Calculations on AlI3(ads) → AlI2(ads) + I(ads) on acac-precovered (2.4 nm⁻²) Al/Ni-terminated NiAl(110) (1.64 nm² cell, acac: acetylacetonate) with RPBE//rev-vdW-DF2 (remark: it may split as it lands; the saddle has no imaginary mode on a rigid slab; DFT didn't follow the whole path; the reactant is unbound in this method, so this means little) yield a reaction barrier measured from the adsorbed reactant of 0.04 eV. Calculations on the recoil ejection of O from the surface of monolayer of MoS2, then modified (S replaced by 2 O: 2.9 per nm²) (outermost O atom with 1 O-Mo bond to the surface, recoil along the outward surface normal, 1.40 nm² cell, 0 K) with r²SCAN molecular dynamics (remark: not checked against measurements) yield a min. recoil energy required for ejection of 7.14 eV and a threshold recoil energy divided by the unrelaxed removal energy of 1.13. With PBEsol ΔSCF on r²SCAN geometries, we obtain for an Y–vacancy defect pair (Y_Hf–V_O) in HfZrO4 (Pc) (polar orthorhombic phase, Hf and Zr in alternate (001) planes, charge -1, on the O site with 2 Hf at 2.12 to 2.24 Å and 2 Zr at 2.15 to 2.26 Å, atom: O with 1 Zr at 2.05 Å, 1 Hf at 2.07 Å and 1 Y at 2.17 Å, 2.2 Å from the defect) (remark: such values missed their lab check) an O 1s XPS chemical shift vs. the equivalent site in the defect-free crystal of -0.41 eV and an O 1s core-level binding energy shift relative to the average over O sites in the perfect crystal of -0.64 eV. Calculations on an In atom (neighbours O at 2.03, 2.03, 2.16, 2.21 and 2.30 Å; nearest metal In at 3.11 Å; 2.54 Å from the defect) at interstitial H (charge +1; as a hydroxyl; nearest metals In at 2.5 Å, In at 2.6 Å, In at 2.7 Å, In at 2.8 Å and Zn at 2.9 Å) in amorphous In-Zn oxide (In:Zn = 5:1) with r²SCAN (remark: not checked against measurements; a learned potential made the glass; without the cell's charged background, about 0.2 eV higher per unit of positive charge; with the core hole its sign may differ) yield an initial-state In 1s core-level shift (CLS) from the mean In binding energy in the defect-free film of 0.36 eV and an initial-state chemical shift of the In 1s XPS binding energy from the same atom's defect-free value of 0.34 eV. Calculations on a Si atom (bonded to 3 O of the surface) of reacted SiCl2 (split into Si (on O) and 2 × Cl (on Al)) on Al2O3(0001) (α phase, clean surface) (surface concentration Γ = 0.73 nm⁻²) with r²SCAN ΔSCF on r²SCAN+rVV10 geometries (remark: its lab check passed, but had no case like this; other products may be lower) yield a BE(Si 2p3/2) relative to E_vac of the surface prior to adsorption (single-line experimental calibration) of 106.33 eV. With HSE06 on r²SCAN geometries, we obtain for an In atom (bonded to 5 O at 2.08 to 2.17 Å) in amorphous In-Ga oxide (In:Ga = 3:1) (defect-free, quenched sample 6) (remark: such values missed their lab check, which had only other elements; a learned potential made the glass) a QCC C_Q for In-115 of 263 MHz. With RPBE//rev-vdW-DF2, we obtain for the NiSi(010) surface step SiI4(ad) → SiI3(ad) + I(ad) (Ni/Si-terminated, cell edges b < a < c) (remark: it probably has a faster way to split; an earlier saddle may be higher; a reactant or product has no intact minimum) a transition-state energy relative to the gas-phase reactant of -0.67 eV. With r²SCAN, we obtain for an O atom (bonded to 4 Zn; 3.40 Å from the defect) at an O vacancy holding two H (charge 0; as two H on metals; the missing O was bonded to 1 Ga and 3 Zn; nearest metals Ga at 1.6 Å, Zn at 2.1 Å, Zn at 2.2 Å, Zn at 3.0 Å and Zn at 3.5 Å) in gallium zinc oxide (amorphous, 1 Ga per 5 Zn) (remark: such values missed their lab check; a learned potential made the glass; includes a lasting rearrangement of the glass) a ¹⁷O C_Q of 4.27 MHz and a η (EFG) of 0.40. With PBE0-D3(BJ)/SMD//B3LYP-D4, we obtain for cleavage of the lateral-edge Si-O bond of SiF-O at a corner of the Si6O9 prism cluster for SiO2, other corners H-terminated, by H3PO4 in aqueous solution (3 extra explicit H2O, [etchant] = 1 M, associative pathway) (remark: this method missed its lab check; the change with temperature is unreliable; the vibrations don't confirm a saddle) a log10 of the reaction rate per bond in 1/s from the Eyring equation at 80 °C with 1 M etchant of 1.0 and a log10 of the reaction rate per bond in 1/s from the Eyring equation at 160 °C with 1 M etchant of 1.0. With r²SCAN+rVV10, we obtain for the band of the rock of CH3 bonded to N (the 3rd highest in wavenumber of 3 such; 3 modes per cell) at the reacting site after the step O-Mo(NMe2)3* → O-MoH(NMe2)2* + MeN=CH2 (earlier: Mo(NMe2)4 binds at O-H and loses NMe2 as HNMe2) on OH-terminated α-cristobalite SiO2(101) with 4.9 single Si-OH groups per nm² (1.6 nm² surface cell) (remark: not checked against measurements; the product may have lower forms) a per-cell infrared absorption intensity for light polarized normal to the surface of 7.6 km/mol. With ωB97X-D3(BJ), we obtain for the gas-phase ligand exchange MoO2I2 + BCl3 → MoO2ClI + BCl2I a molar reaction entropy Δ_rS at T = 298 K and p = 1 bar of 17.9 J/(mol K) and a zero-point energy correction to the reaction enthalpy of -0.7 kJ/mol. With r²SCAN+rVV10, we obtain for the band of the Si-N stretch of NH2 bonded to Si (2 modes per cell) at the reacting site after the step N-H* + HfCp(NMe2)3 → N-Hf(C5H5)(NMe2)2* + HNMe2 on β-Si3N4(0001) with 6.0 NH2 and 6.0 NH per nm² (1.5 nm² cell) (remark: the product may have lower forms) an average length of the stretching bonds of 1.722 Å, a bond-parallel Cartesian force constant k_∥ between the two bonded atoms of 20.7 eV/Å² and a relative contribution of the named vibration to the band of 78 %. With r²SCAN+rVV10, we obtain for a surface N atom (bonded to 3 Ga, and to Si of the adsorbate; 0.1 Å above the adsorbate-free surface's top heavy atom; one of 2 alike) beside reacted Si2Cl6 (split into Cl4Si2 (on Ga and N) and 2 × Cl (on Ga)) on clean GaN(10-10) slab (surface concentration Γ = 1.01 nm⁻²) (remark: other products may be lower) a shortest N-Ga bond distance of 1.99 Å, a longest N-Ga bond distance of 2.06 Å and an interatomic distance of the N-Si bond (substrate to adsorbate) of 1.73 Å. Calculations on an O atom (bonded to 2 Ga and 1 Zn; 2.73 Å from the defect) at an O vacancy with one H 2.3 Å away (charge -1; as H on metal; the missing O was bonded to 1 In, 2 Ga and 1 Zn; the metals nearest to the vacant site are Ga at 1.6 Å, In at 1.7 Å, Ga at 2.5 Å, Zn at 2.6 Å and In at 3.7 Å) in amorphous In-Ga-Zn oxide (In:Ga:Zn = 1:2:1) with r²SCAN (remark: such values missed their lab check; a learned potential made the glass; metals trap two of the electrons, and in HSE06 such forms are almost never as stable as charge +1) yield a ¹⁷O C_Q of 5.23 MHz and a η (EFG) of 0.42. Calculations on a surface O atom (bonded to 3 Zr, and to Si of the adsorbate; 0.7 Å below the adsorbate-free surface's top heavy atom) beside intact adsorbed SiCl4 on surface-hydroxylated m-ZrO2(-111) (4.5 OH_br/nm²) (surface concentration Γ = 0.75 nm⁻²) with r²SCAN on r²SCAN+rVV10 geometries (remark: partly dissociated, with a bond stretched by over 18%; a bond of the surface opens) yield a net Bader charge of the oxygen atom in the ground state of -1.50 e and a Bader charge on core-ionised O, counting the hole's positive charge of -0.91 e. Calculations on the reaction SiHCl3* → SiHCl2* + Cl* on Si-terminated PtSi(011) (axes b < a < c) precovered with 3.8 CH2CHCH2 per nm² (supercell area of 1.58 nm²) with RPBE//rev-vdW-DF2 (remark: the barrier may be too high, as the path starts above the reactants' lowest state; the layer rearranges into a higher form than its reference, and a lower one may exist; DFT didn't follow the whole path; the reactant is unbound in this method, so this means little) yield a reaction barrier measured from the adsorbed reactant of 2.23 eV.